Calculated properties

B2GP-PLYP-D3(BJ)//ωB97X-D3(BJ) gives the gas-phase dissociative ionization e⁻ + Co(CO)(NO) → Co(NO) + CO⁺ + 2 e⁻ (remark: not checked against measurements; a ground state's spin is unsure; lacks the spin-orbit correction) a minimum energy thermochemically required for the reaction at 0 K of 16.47 eV.
ωB97M-V//ωB97X-D3(BJ) gives the gas-phase DEA reaction C2F5CN + e⁻ → CF3CFCN + F⁻ (parent molecule: pentafluoropropionitrile) (remark: not checked against measurements) a minimum energy thermochemically required for the reaction at 0 K of 1.20 eV.
ωB97M-V//ωB97X-D3(BJ) gives O⁻ formation from gaseous POCl3 by electron-induced ion-pair dissociation, leaving PCl3⁺ (remark: not checked against measurements) a minimum energy thermochemically required for the reaction at 0 K of 13.49 eV.
PBE0-D3(BJ)//ωB97X-D3(BJ) gives the gas-phase dissociative ionization e⁻ + IrOCl3 → IrCl3 + O⁺ + 2 e⁻ (remark: not checked against measurements) a minimum energy thermochemically required for the reaction at 0 K of 17.59 eV.
r2SCAN-D4//ωB97X-D3(BJ) predicts that the gas-phase dissociative ionization e⁻ + InMe3(C2H4) → InMe3 + C2H4⁺ + 2 e⁻ (remark: not checked against measurements) has a minimum energy thermochemically required for the reaction at 0 K of 10.46 eV.
PBE0-D3(BJ)//ωB97X-D3(BJ) gives the gas-phase dissociative ionization e⁻ + AlMe(OSiH3) → Al(OSiH3) + CH3⁺ + 2 e⁻ (remark: not checked against measurements) a minimum energy thermochemically required for the reaction at 0 K of 11.47 eV.
r2SCAN-D4//ωB97X-D3(BJ) predicts that the ScCl2(C2H4) + Cl⁺ + 2e⁻ channel in the electron ionization of gas-phase ScCl3(C2H4) (remark: not checked against measurements) has a minimum energy thermochemically required for the reaction at 0 K of 17.44 eV.
B2GP-PLYP-D3(BJ)//ωB97X-D3(BJ) gives the gas-phase dissociative ionization e⁻ + SiCl2(OMe) → SiCl(OMe)⁺ + Cl + 2 e⁻ (remark: not checked against measurements) a minimum energy thermochemically required for the reaction at 0 K of 11.69 eV.
r2SCAN-D4//ωB97X-D3(BJ) predicts that the gas-phase dissociative ionization e⁻ + Ir(acac)2 → Ir(acac) + acac⁺ (rearranged) + 2 e⁻ (acac: acetylacetonato) (remark: not checked against measurements) has a minimum energy thermochemically required for the reaction at 0 K of 13.56 eV.
B2GP-PLYP-D3(BJ)//ωB97X-D3(BJ) gives the CN⁺ + H + 2e⁻ channel in electron ionization of gaseous HNC (parent molecule: hydrogen isocyanide) (remark: this method's mean absolute error is over its lab check's limit) a minimum energy thermochemically required for the reaction at 0 K of 18.86 eV.
ωB97M-V//ωB97X-D3(BJ) predicts that the gas-phase DEA reaction SiFCl2 + e⁻ → SiFCl + Cl⁻ (remark: not checked against measurements) has a minimum energy thermochemically required for the reaction at 0 K of -0.98 eV.
ωB97M-V//ωB97X-D3(BJ) predicts that the gas-phase DEA reaction e⁻ + TaO → Ta⁻ + O (remark: not checked against measurements; includes a large, rough spin-orbit shift; an atom's spin-orbit lowering may be too small) has a minimum energy thermochemically required for the reaction at 0 K of 7.90 eV.